Simulation summary

OFR2 predicts that Zn2Ti6As [P-62m, #189] has a density of states within about 0.2 eV of the Fermi level of 0.917 states/eV per atom.
OFR2 gives SbTe5 [P2/m, #10] (+1% biaxial strain in the (001) plane) a density of states within about 0.2 eV of the Fermi level of 0.460 states/eV per atom, an energy relative to the unstrained cell of 0.634 meV/atom and a mean in-plane stress, positive in tension of 0.346 GPa.
rev-vdW-DF2 gives CaCu2Al [R-3m] a density of states within about 0.2 eV of the Fermi level of 0.444 states/eV per atom and a mean Fermi velocity of 7.330 10⁵ m/s.
r²SCAN+rVV10 predicts that CuSnGe [F-43m, #216] (remark: doubtful) has a density of states within about 0.2 eV of the Fermi level of 0.482 states/eV per atom and a mean Fermi velocity of 10.16 10⁵ m/s.
AM05 predicts that CuV2Si [P4/mmm, #123] (on the lattice of V2CuAl) has a density of states within about 0.2 eV of the Fermi level of 0.567 states/eV per atom.
rev-vdW-DF2 gives Zn2Ni6N [Fm-3m, #225] a density of states within about 0.2 eV of the Fermi level of 0.672 states/eV per atom.
HSE06 gives AlZn3 [R-3m, #166] (on the lattice of Au3Al) (remark: doubtful) a density of states within about 0.2 eV of the Fermi level of 0.248 states/eV per atom and a mean Fermi velocity of 11.35 10⁵ m/s.
HSE06 gives marcasite-type RuN2 a density of states within about 0.2 eV of the Fermi level of 0.235 states/eV per atom.
LDA predicts that Au2LaSrP2 [P-3m1, #164] (-2.4% uniaxial strain along [11-20]) has a density of states within about 0.2 eV of the Fermi level of 0.366 states/eV per atom.
HSE06 predicts that hexagonal diamond Sn [P63/mmc] (-1.5% biaxial strain in the (0001) plane, other dimensions held) has a density of states within about 0.2 eV of the Fermi level of 0.009 states/eV per atom, an energy relative to the unstrained cell of 5.792 meV/atom and a mean in-plane stress, positive in tension of -1.797 GPa.
r2SCAN gives CdPd3 [Pmm2, #25] a density of states within about 0.2 eV of the Fermi level of 0.707 states/eV per atom and a mean Fermi velocity of 3.569 10⁵ m/s.
rev-vdW-DF2 predicts that PtMo3Nb4 [Pmmm, #47] has a density of states within about 0.2 eV of the Fermi level of 0.739 states/eV per atom.
LDA predicts that In4PAsBi2 [P-42m, #111] (on the lattice of In4PAsSb2) has a density of states within about 0.2 eV of the Fermi level of 0.051 states/eV per atom.
HSE06 gives ZnNbSc2 [P4/mmm, #123] (-3.6% biaxial strain in the (100) plane) a density of states within about 0.2 eV of the Fermi level of 0.597 states/eV per atom, a mean Fermi velocity of 4.292 10⁵ m/s, an energy relative to the unstrained cell of 25.24 meV/atom and a mean in-plane stress, positive in tension of -6.247 GPa.
LDA (VWN) gives AuB [I4/mmm, #139] (on the lattice of PtB) a density of states within about 0.2 eV of the Fermi level of 0.410 states/eV per atom and a mean Fermi velocity of 7.155 10⁵ m/s.
r2SCAN gives InB4Sb5 [Imm2, #44] a density of states within about 0.2 eV of the Fermi level of 0.073 states/eV per atom.
PBEsol predicts that AlZn2Ca [R-3m, #166] (on the lattice of CaCu2Al) has a density of states within about 0.2 eV of the Fermi level of 0.440 states/eV per atom, a mean Fermi velocity of 6.929 10⁵ m/s, a Drude plasma energy (mean over directions) of 6.012 eV, a Drude plasma energy (in the basal plane) of 6.427 eV, a Drude plasma energy (along c) of 5.082 eV and a resistivity times mean free path, ρλ (mean over directions) of 10.92 10⁻¹⁶ Ω m².
r2SCAN predicts that Al4CuAg2Ir [P3m1, #156] (+1.6% uniaxial strain along [11-20]) has a density of states within about 0.2 eV of the Fermi level of 0.226 states/eV per atom, an energy relative to the unstrained cell of 1.850 meV/atom and a uniaxial stress, positive in tension of 2.247 GPa.
LDA predicts that Al3ZnZr2 [R-3m, #166] has a density of states within about 0.2 eV of the Fermi level of 0.510 states/eV per atom.
HSE06+D3(BJ) gives gray As [R-3m] (-1% uniaxial strain along [11-20]) a density of states within about 0.2 eV of the Fermi level of 0.033 states/eV per atom, an energy relative to the unstrained cell of 0.642 meV/atom and a uniaxial stress, positive in tension of -1.107 GPa.
GFN1-xTB (tight binding) predicts that NbSi4C5 [Imm2, #44] has a density of states within about 0.2 eV of the Fermi level of 0.601 states/eV per atom.
rMS-RPBEl predicts that AlGaHfTi [Pmmm, #47] has a density of states within about 0.2 eV of the Fermi level of 0.690 states/eV per atom and a mean Fermi velocity of 4.589 10⁵ m/s.
HSE06 predicts that Ga3Zn [P-6m2, #187] (on the lattice of ZnAl3) has a density of states within about 0.2 eV of the Fermi level of 0.333 states/eV per atom and a mean Fermi velocity of 11.14 10⁵ m/s.
r²SCAN+SOC gives Y4La [I4/m, #87] a density of states within about 0.2 eV of the Fermi level of 1.628 states/eV per atom.
PBEsol gives CuFeHf2 [Fm-3m, #225] a density of states within about 0.2 eV of the Fermi level of 0.707 states/eV per atom, a mean Fermi velocity of 3.472 10⁵ m/s, a spin polarisation near the Fermi level of 15.39 %, a shear modulus (Hill average) of 51.54 GPa, a Young's modulus (Hill average) of 139.6 GPa and an elastic constant C11 of 217.2 GPa.
HSE06 gives Ga2LuGe2 [I4/mmm, #139] (on the lattice of LaGa2Ge2) a density of states within about 0.2 eV of the Fermi level of 0.338 states/eV per atom.
r2SCAN gives Ag2CuZr [I4/mmm, #139] a density of states within about 0.2 eV of the Fermi level of 0.593 states/eV per atom, a mean Fermi velocity of 3.989 10⁵ m/s, a Drude plasma energy (mean over directions) of 4.237 eV, a Drude plasma energy (in the basal plane) of 4.738 eV, a Drude plasma energy (along c) of 2.995 eV and a resistivity times mean free path, ρλ (mean over directions) of 13.37 10⁻¹⁶ Ω m².
HSE03 predicts that NbO [Pm-3m] (at 2.5 GPa) has a density of states within about 0.2 eV of the Fermi level of 0.279 states/eV per atom.
HSE06 gives MnSr2O3 [Immm, #71] (+0.5% uniaxial strain along [010]) a density of states within about 0.2 eV of the Fermi level of 0.079 states/eV per atom, a spin polarisation near the Fermi level of -4.20 %, an energy relative to the unstrained cell of 0.209 meV/atom and a uniaxial stress, positive in tension of 0.944 GPa.
PBEsol predicts that Cu3Au-type Pt3Mn (+0.8% biaxial strain in the (110) plane) has a density of states within about 0.2 eV of the Fermi level of 0.824 states/eV per atom, a mean Fermi velocity of 4.019 10⁵ m/s, a spin polarisation near the Fermi level of 29.05 %, a largest spin moment on one atom of 3.783 μB, an energy relative to the unstrained cell of 2.496 meV/atom and a mean in-plane stress, positive in tension of 3.354 GPa. As measured, unstrained Pt3Mn (Cu3Au type, Pm-3m) has an ordered moment of 3.6 μB (for Mn, 77 K, neutron diffraction and magnetization).
optB88-vdW predicts that Ga2Al3ZnCa3 [P-62m, #189] has a density of states within about 0.2 eV of the Fermi level of 0.408 states/eV per atom.
r2SCAN predicts that GaRh2Ta [P4/mmm, #123] (on the lattice of VRh2Ga) has a density of states within about 0.2 eV of the Fermi level of 0.406 states/eV per atom, a mean Fermi velocity of 7.035 10⁵ m/s, a Drude plasma energy (mean over directions) of 6.675 eV, a Drude plasma energy (in the basal plane) of 6.673 eV, a Drude plasma energy (along c) of 6.679 eV and a resistivity times mean free path, ρλ (mean over directions) of 8.660 10⁻¹⁶ Ω m².